Calculated properties

Compound & Space group & Case & Method & Remark & Result \\
\hline
amorphous In-Ga-Zn oxide (In:Ga:Zn = 4:1:1) & - & In atom (bonded to 5 O; 3.74 Å from the defect) at interstitial H (charge -1; as H on metal; nearest metals Zn at 1.6 Å, In at 1.8 Å, In at 3.0 Å, Ga at 3.2 Å and In at 3.2 Å) & r2SCAN & not checked against measurements; a learned potential made the glass; usually not the lowest form at this charge; without the cell's charged background, about 0.2 eV higher per unit of positive charge; with the core hole its sign may differ & In 1s BE shift (initial state only) vs. mean In BE of the defect-free film 0.11 eV; change in the atom's initial-state In 1s binding energy on introducing the defect -0.09 eV \\
reaction TaH(Cp)* → Ta(Cp)* + H* on N-terminated ε-TaN(10-11) & - & - & harmonic transition-state theory on optB88-vdW//rev-vdW-DF2 & the same calculation in rev-vdW-DF2 missed its lab check on barriers & log₁₀ of the forward rate constant k_f (s⁻¹) at 200 °C 7.8; log₁₀ of the forward rate constant k_f (s⁻¹) at 300 °C 8.8; log₁₀ of the forward rate constant k_f (s⁻¹) at 400 °C 9.5; log10 k_b (s⁻¹ per site, unit coverages) at 300 °C 8.3 \\
perovskite-type BaTiO3 co-doped on the Ti sublattice with 1 Y and 1 Nb per 8 formula units & - & lowest-energy configuration found, zero stress, space group Cm, pseudocubic axes with a ≤ b ≤ c & r2SCAN+rVV10 & not checked against measurements; includes local shifts around the defects & average polar displacement of Ti along a 0.107 Å; mean Ti polar displacement along the b axis 0.107 Å; polar displacement parallel to c averaged over titanium sites 0.181 Å \\
c-In2O3 & - & substitutional Mo impurity at the In site, most stable geometry for each charge state & HSE06 & an unsure charge correction; not checked against measurements & d(E_T − E_V)/dp, +3/+2 level -23 meV/GPa; pressure coefficient of E_C − ε(+3/+2) 60 meV/GPa \\
the reaction NiCp(NO)(g) + 2 SiH3Cl(g) → NiSi2(s) + 5/2 C2H2(g) + 2 H2(g) + NO(g) + 2 HCl(g) & - & - & ωB97M(2) with measured sublimation enthalpies and rev-vdW-DF2's formation energy of the solid & the same calculation in ωB97M-V missed its lab check & change in enthalpy on reaction, ΔH, at 298 K 6.01 eV \\
Ti(OiPr)4 adsorbed on TiN(111), with a full layer of NH in the places of the next N & - & molecular adsorbate, areal density 0.68 nm⁻² & vdW-DF2 & not checked against measurements; an idealized termination & binding energy to the surface (negative if bound) -0.98 eV \\
Σ65 (740)[001] symmetric tilt grain boundary in fcc Al & - & - & RPBE & not checked against measurements & work of separation, W_sep 1.37 J m⁻² \\
gaseous IrCl(CO) & - & name: carbonylchloroiridium & binary-encounter-Bethe (BEB) theory on Hartree-Fock orbitals with an ωB97M-V threshold & not checked against measurements; Hartree-Fock's electronic state may differ from DFT's & peak electron-impact TICS 11.2 Å²; incident electron energy at maximum ionization cross section 78 eV \\
a-InGaZnO (In:Ga:Zn = 2:1:3) & - & O atom (neighbours Zn at 2.03 Å (which has 4 O), Zn at 2.09 Å (4 O), In at 2.20 Å (4 O), In at 2.20 Å (6 O); 4.89 Å from the defect) at an O vacancy holding one H (charge 0; as H on metal; the missing O was bonded to 2 In and 1 Zn; nearest metals Zn at 1.8 Å, In at 2.1 Å, In at 2.3 Å, In at 3.4 Å and Zn at 3.4 Å) & r2SCAN & not checked against measurements; a learned potential made the glass; it may ionize in a larger cell; this form is never the stable one in HSE06 & ¹⁷O isotropic hyperfine coupling constant -56.7 MHz; ¹⁷O hyperfine coupling A_xx (smallest-magnitude principal value) -46.6 MHz; intermediate-magnitude principal component of the oxygen-17 hyperfine interaction -46.9 MHz; largest-magnitude principal component of the oxygen-17 hyperfine interaction -76.7 MHz \\
ferroelectric Pca2_1 ZrO2(001) film sandwiched between W(110) electrodes under short-circuit conditions & - & film thickness 8 cation planes, BCC W electrodes strained to the film, sharp interfaces, single domain, cubic fluorite reference for P & HSE06 band edges on the r2SCAN+rVV10 line-up & this method missed its lab check & conduction-band offset from the electrode Fermi level (P away from the interface) 2.07 eV; electron injection barrier at the electrode to which the polarization points 2.20 eV; Schottky barrier for holes Φ_Bp (P away from the contact) 3.48 eV; depth of the valence-band maximum below the electrode Fermi level (P toward the interface) 3.35 eV \\
short-circuited metal-insulator-metal stack (metal: Mo(111), insulator: wurtzite Al0.86Sc0.14N(0001)) & - & abrupt-interface single-domain slab with 8 cation planes, minority cations forming ordered zigzag chains, film lattice imposed in plane on bcc Mo & PBEsol with a finer k-mesh on r2SCAN+rVV10 geometries & the same calculation in HSE06 missed its lab check; the electrode is strained by up to 5.8% & conduction-band offset from the electrode Fermi level (P away from the interface) 1.44 eV; electron injection barrier at the electrode to which the polarization points 1.20 eV; Schottky barrier for holes Φ_Bp (P away from the contact) 1.93 eV; depth of the valence-band maximum below the electrode Fermi level (P toward the interface) 2.18 eV \\
gas-phase reaction WHBr3 → WBr2 + HBr & - & - & r2SCAN-D4//PBE0-D3(BJ) & not checked against measurements; the products need a change of spin & single-step barrier height in enthalpy at 298 K 314.3 kJ/mol \\
gas-phase reaction Li(NEtMe) → Li(NHMe) + C2H4 & - & - & ωB97M(2)//PBE0-D3(BJ) & not checked against measurements & ΔH(298 K) of reaction 88.6 kJ/mol \\
F-transfer step from adsorbed Mo(PF)F2 to the Mo(110) surface, Mo(PF)F2* → Mo(PF)F* + F* & - & - & harmonic transition-state theory on optB88-vdW//rev-vdW-DF2 & the same calculation in rev-vdW-DF2 missed its lab check on barriers & log₁₀ of the forward rate constant k_f (s⁻¹) at 200 °C 10.2; log₁₀ of the forward rate constant k_f (s⁻¹) at 300 °C 10.5; log₁₀ of the forward rate constant k_f (s⁻¹) at 400 °C 10.7; log10 k_b (s⁻¹ per site, unit coverages) at 300 °C 8.3 \\
CaF2 & #225 & fluorite structure, uniaxial tension along [100], all other stress components relaxed & r2SCAN & on a k-mesh that may miss the band edges; past the first instability in r2SCAN & theoretical band-gap energy at 42.5% tensile elongation 3.48 eV; theoretical band-gap energy at 45% tensile elongation 3.25 eV; theoretical band-gap energy at 47.5% tensile elongation 3.03 eV; theoretical band-gap energy at 50% tensile elongation 2.82 eV; theoretical band-gap energy at 52.5% tensile elongation 2.63 eV; theoretical band-gap energy at 55% tensile elongation 2.44 eV \\
reduced-density amorphous InGaZnO4 (ρ = 4.75 g cm⁻³) & - & O atom (bonded to 1 In and 2 Ga; 3.09 Å from the defect) at an O vacancy holding one H (charge -1; as H on metal; the missing O was bonded to 1 Ga and 3 Zn; nearest metals Ga at 1.7 Å, Zn at 1.8 Å, Zn at 2.1 Å, Ga at 3.7 Å and In at 3.7 Å) & r2SCAN & such values missed their lab check; a learned potential made the glass; it may ionize in a larger cell; metals trap two of the electrons, and in HSE06 such forms are almost never as stable as charge +1 & ¹⁷O QCC (C_Q) 4.54 MHz; EFG asymmetry parameter η 0.38 \\
Σ5 (001) twist grain boundary in fcc Au & - & - & RPBE & not checked against measurements & work of separation, W_sep 1.07 J m⁻² \\
amorphous Al2O3 with 7.2 OH/nm² & - & reaction GaCl3 → GaCl2* + Cl*, surface cell area 1.11 nm², p = 10 Pa & transition-state theory on ωB97M-V//r2SCAN+rVV10 & r2SCAN+rVV10 missed its lab check on sticking probabilities; a higher saddle may lie on the way; includes a surface proton's move; one patch of a glass that a learned potential made; other bonds change too; the slab has a lower form & log10 k_fwd (k_fwd in s⁻¹, adsorbed reactant) at 250 °C 8.0 \\
amorphous ternary oxide containing gallium and zinc in a mole ratio of 1 to 5 & - & O atom (bonded to 4 Zn; 3.81 Å from the defect) at an O vacancy (charge 0; the missing O was bonded to 4 Zn; nearest metals Zn at 1.5 Å, Zn at 1.6 Å, Zn at 2.3 Å, Zn at 2.4 Å and Zn at 3.6 Å) & LAK on r2SCAN geometries & such values missed their lab check; a learned potential made the glass & ¹⁷O QCC (C_Q) -3.54 MHz \\
β-Si3N4(0001) with surface densities of 6.0 nm⁻² for NH2 and 6.0 nm⁻² for NH & - & band of the antisymmetric C-H stretch of CH3 bonded to O (mixed with the symmetric C-H stretch of CH3 bonded to C; 2 modes per cell) at the reacting site after the step N-H* + Hf(MeCp)2Me(OMe) → N-Hf(MeCp)2(OMe)* + CH4, in-plane cell area of 1.5 nm² & PBEsol & not checked against measurements; the product may have lower forms & infrared intensity per cell for polarization perpendicular to the surface 20 km/mol \\
Al7BN8 & #8 & substitutional Mg impurity at the Al site, alloy with ordered site occupancy, 4b crystallographic site with 4 adjacent nitrogen atoms, 1.90 Å away on average & r2SCAN & - & d_min(Mg–N), q = +2 1.91 Å; magnesium displacement from the lattice site in the +2 charge state 0.28 Å \\
B2 ZnAu & #221 & - & LAK & not checked against measurements; the lattice has imaginary phonons at 295 K in one or more functionals & total Fermi surface area, summed over both spins 36.8 Å⁻²; average Fermi velocity 16.0 ×10⁵ m/s; DOS at E_F 0.223 states/(eV atom) \\
polar orthorhombic (Pca21) ZrO2 & - & clamped to the polar phase's (001) plane at -1% biaxial strain, in its own lowest orientation & HSE06 on r2SCAN+rVV10 geometries & not checked against measurements & relative energy (polar Pca2_1 film = 0) 0.0 meV per formula unit \\
MoO2Cl2 adsorbed on Ge(100)-(2×1), with one OH and one H on each dimer, and every OH on the same side of the row & - & coverage 0.78 per nm², intact & RPBE-D3//r2SCAN+rVV10 & not checked against measurements & binding energy to the surface (negative if bound) -0.94 eV \\
amorphous In-Ga-Zn oxide (In:Ga:Zn = 1:3:6) & - & In atom (bonded to 5 O; 3.66 Å from the defect) at an O vacancy (charge 0; the missing O was bonded to 1 In, 1 Ga and 1 Zn; nearest metals Ga at 1.7 Å, In at 1.8 Å, Zn at 2.5 Å, Zn at 3.3 Å and Zn at 3.5 Å) & HSE06 on r2SCAN geometries & such values missed their lab check, which had only other elements; a learned potential made the glass & ¹¹⁵In nuclear quadrupole coupling constant (C_Q) 230 MHz \\
gaseous MoCl2(NCMe) & - & name: (acetonitrile)dichloromolybdenum & ωB97M-V//ωB97X-D3(BJ) & a ground state's spin is unsure & change in anion energy upon geometry optimization from the neutral structure -0.44 eV \\
a-InGaZnO (In:Ga:Zn = 5:1:6) & - & O atom (bonded to 1 In and 3 Zn; 3.82 Å from the defect) at interstitial H (charge -1; as a hydroxyl; nearest metals Zn at 2.5 Å, In at 2.6 Å, In at 2.6 Å, Ga at 2.7 Å and Zn at 2.9 Å) & r2SCAN & not checked against measurements; a learned potential made the glass; it may ionize in a larger cell; metals trap two of the electrons, and in HSE06 such forms are almost never as stable as charge +1; without the cell's charged background, about 0.2 eV higher per unit of positive charge; with the core hole its sign may differ & O 1s BE shift (initial state only) vs. mean O BE of the defect-free film -0.06 eV; change in the atom's initial-state O 1s binding energy on introducing the defect 0.12 eV \\
gaseous Si(nPr)F2 & - & name: difluoro(propyl)silicon & ωB97X-D3(BJ) & - & Si(center)–C(ligand) distance 1.874 Å; Si(center)–F(ligand) distance 1.607 Å; angle between the Si–C and Si–F bonds 108 degrees; F–Si–F angle 106 degrees \\
gas-phase reaction Sn(tBu)Cl3 → SnHCl3 + Me2C=CH2 & - & - & CCSD(T)//PBE0-D3(BJ) & not checked against measurements & single-step barrier height in enthalpy at 298 K 322.1 kJ/mol \\
cristobalite-like GeSe2 & #122 & substitutional P impurity at the Se site & HSE06 & not checked against measurements & full width at half maximum of the emission band at 300 K for electron capture at charge 0 0.31 eV \\
anatase (TiO2) & - & substitutional Mg impurity at the Ti site, defect charge -1, electron spin 1/2, point symmetry close to C_2v & r2SCAN on HSE06 geometries & this charge is never the stable one & total spin population on the Mg atoms 0.00 electrons; total spin population on the O atoms 1.06 electrons; total spin population on the Ti atoms -0.06 electrons \\
In9Ni4Y11 & #65 & r2SCAN cell and atomic positions, with b > a > c & LAK & - & average Fermi velocity 3.96 ×10⁵ m/s \\